{"formula": "Hf0.5Zr0.5O2 (polar orthorhombic, No. 29) doped with La and P on 6.25% and 6.25% of the cation sites respectively", "case": "relaxed lattice parameters and positions (zero stress), one Hf14Zr14La2P2O64 SQS, no configurational averaging", "xc": "r²SCAN+rVV10", "remark": "the polar phase is strongly distorted; a more distorted form of the stress-free polar phase is lower", "effective coordination number of phosphorus": 4.3, "average bond distance of P to its bonded neighbors [Å]": 1.605, "effective coordination number of oxygen": 2.9, "average bond distance of O to its bonded neighbors [Å]": 2.058}
{"formula": "B4 Al0.75Sc0.25N with 2.08% P occupancy of the anion site", "case": "relaxed lattice parameters and positions (zero stress), one Al36Sc12PN47 SQS, no configurational averaging", "xc": "r²SCAN+rVV10", "effective coordination number of phosphorus": 4.1, "average bond distance of P to its bonded neighbors [Å]": 2.315}